| Formula | Symmetry | System | Method | Remark | Result | observed |
|---|---|---|---|---|---|---|
| zinc-blende aluminum monophosphide | - | - | DFT (r2SCAN) | - | volume 20.5 Å³/atom | - |
| GaAl4As5 | I-4 | neutral As vacancy (next to 3 Al and 1 Ga), 30-atom cell | DFT (PBEsol) | - | calculated widest gap near the Fermi level 0.725 eV; calculated gap between filled and empty levels 0.000 eV | - |
| Mo2WHf5N8 | Pm | - | DFT (LDA) | - | density of states within about 0.4 eV of the Fermi level 0.293 states/eV per atom; energy of mixing from W3MoN4 and Hf3MoN4 in the Pmn21 structure -76.17 meV/atom | - |
| VTi4N5 | Immm | - | DFT (LDA) | doubtful: it includes the strain energy of another functional's geometry | formation energy -2.09 eV/atom | - |
| Sn2CdMgO6 | R3 | vanadium atom occupying a Sn lattice site (site 1 of 2), substitution level 1/8 | DFT (PBEsol) | - | calculated widest gap near the Fermi level 1.892 eV; calculated gap between filled and empty levels 0.000 eV | - |
| 4H-copper | P6_3/mmc | (0001) slab, 14.5 Å thin film | DFT (PBEsol) | doubtful: the k-mesh, or the interpolation on it, may be too coarse | surface energy 1.65 J/m2 | Cu (Fm-3m): mean surface energy = 1.65 J/m² |
| BaTiO3 (barium metatitanate) | Pmm2 | +1.5% biaxial strain in the (100) plane | HSEsol | - | calculated widest gap near the Fermi level 3.247 eV; calculated gap between filled and empty levels 3.247 eV | BaTiO3 (perovskite): band gap = 3.2 eV (approximate, undoped) |
| PtCu | P4/mmm | (110) slab, 7.8 Å thin film | DFT (PBEsol) | doubtful: it includes the strain energy of another functional's geometry | surface energy 2.09 J/m2 | - |
| GeSi2C2Sn | I-4m2 | neutral Ge vacancy, 54-atom cell, from the pure elements | DFT (r2SCAN) | - | formation energy -0.06 eV | - |
| MoSi3C4 | Cm | neutral C antisite on the Si site (C_{Si}) (site 5 of 6), periodic cell with 32 atoms | DFT (r2SCAN) | - | density of states within about 0.4 eV of the Fermi level 0.189 states/eV per atom | - |
| AlCuCo | F-43m | Fe atom occupying a Co lattice site (Fe_{Co}), substitution level 1/8 | DFT (PBEsol) | doubtful | lattice constant a 5.481 Å; mean distance from the doped site to its 4 nearest neighbours 2.369 Å; change in volume per atom 0.906 % | - |
| PdSn | Pnma | (100) surface, 9.1 Å film | PET-MAD-S 1.6 (machine-learned potential) | - | surface energy 1.25 J/m2 | - |
| MnPSe3 (manganese selenophosphate) | C2/m | two-dimensional crystal, 2-layer-thick film | rVV10 | not the ground state | mean distance to the nearest neighbour 2.340 Å; height between the outermost atoms 10.20 Å; mean spacing of the layers 6.759 Å | - |
| ZnMgO2 | P3m1 | neutral Mg vacancy (V_{Mg}) (site 3 of 3), periodic cell with 36 atoms | optB88-vdW | - | net spin moment of the cell 1.998 μB; largest spin moment on one atom 0.381 μB | - |
| Na6I5Cl | C2/m | - | SevenNet-0 (machine-learned potential) | - | formation energy -1.46 eV/atom | - |
| ZrHfSe2Te2 | P3m1 | neutral Zr antisite on the Hf site (Zr_{Hf}), periodic cell with 24 atoms | PBE+D3(BJ) | - | mean outward shift of the defect site's first shell of neighbours 0.019 Å; largest shift of a host atom 0.025 Å | - |